Calculated properties

r2SCAN, Reuss's bound at 300 K gives zinc-blende AlP (F-43m) a bulk modulus (Reuss bound) at room temperature calculated with r²SCAN of 88.7 GPa. Measurements on AlP (F-43m) find a bulk modulus of 95 GPa. r2SCAN+rVV10 predicts that rhombohedral Mg₃HgS₈ (R3̄) has an elastic shear modulus of 36 GPa and an elastic modulus (E) of 91 GPa.